## β-Si3N4(0001) with 6.0 NH2 and 6.0 NH per nm², reaction N-SiHCl2* + NH2 → N-SiHCl(NH2)* + Cl (ligand's substitution by a radical; following N-H* + SiHCl3 → N-SiHCl2* + HCl; the grafted Si is bonded to one NH of the surface), 1.50 nm² cell
rev-vdW-DF2//r2SCAN+rVV10 results
remark: not checked against measurements; a barrierless path may exist; a higher saddle may lie on the way; a lower path may exist; an electron probably moves on adsorption; the surface has already gained unpaired spins
activation barrier from the adsorbed state: 1.27 eV

## otherwise bare Ge(001)-(2×1), reaction SiCl2* → SiCl* + Cl* (decomposition of an adsorbed fragment; the group's Cl moves to a surface Ge atom that is two bonds from its site) bridging the two atoms of one dimer (Ge and Ge), 2.56 nm² cell
HSE06-D3(BJ)//r2SCAN+rVV10 results
remark: r2SCAN+rVV10 missed its lab check on barriers
activation energy: 0.91 eV
backward reaction barrier: 0.56 eV

## amorphous SiO2 with 4.1 F per nm², etch step (*O)2SiF2 + H2O(g) → (*O)SiF2(OH) + *OH (H2O breaking the Si-O back bond; once the site has reacted with 1 HF), at the Si that starts bonded to F at 1.56, F at 1.57, O at 1.60 and O at 1.60 Å, whose 1.60 Å bond breaks, 1.45 nm² cell
HSE06-D3(BJ)//r2SCAN+rVV10 results
remark: r2SCAN+rVV10 missed its lab check on barriers; one patch of a glass that a learned potential made; one site of one small amorphous model; the surface is metastable, as it has a lower form
energy barrier from the adsorbed reactants to the transition state: 1.16 eV
TS energy relative to isolated reactants: 0.76 eV
ΔE‡_rev: 1.13 eV

## silicon (100)-(2×1) with a single bromine on each dimer atom, etch step (*Si)2SiBr2 + Cl(g) → (*Si)SiBr2Cl + *Si• (Cl• breaking the Si-Si back bond; once the site has reacted with 1 Br2), 1.18 nm² cell
r2SCAN+rVV10 results
remark: this method missed its lab check on barriers; includes the strain of a crowded layer; its electronic state is in doubt; one ligand starts as a bridge to another atom; other bonds change too; semilocal DFT tends to lower or remove radicals' barriers
intrinsic activation energy (relative to the adsorbed reactant): 0.34 eV
backward reaction barrier: 1.94 eV

## clean monoclinic HfO2(-111), reaction TaCl5 → TaCl4* + Cl* (dissociative adsorption), 1.31 nm² cell
r2SCAN+rVV10 results
remark: this method missed its lab check on barriers
Ea (from the adsorbed state): 0.50 eV
TS energy relative to isolated reactants: -3.03 eV
ΔE‡_rev: 0.70 eV

## Si0.5Ge0.5(100) (2×1) reconstruction with one Cl on each atom of the dimers, etch step (*Si)SiCl3 + Cl(g) → *Si• + SiCl4(g) (Cl• breaking the last Si-Si back bond; once the site has reacted with 2 Cl2), at a site where one Si atom starts bonded to Cl at 2.05, Cl at 2.06, Cl at 2.06, Si at 2.46 Å, 1.22 nm² cell
RPBE//r2SCAN+rVV10 results
remark: r2SCAN+rVV10 missed its lab check on barriers; includes the strain of a crowded layer; one random arrangement of the alloy; semilocal DFT tends to lower or remove radicals' barriers
intrinsic activation energy (relative to the adsorbed reactant): 0.47 eV
ETS − E_products(ads): 5.51 eV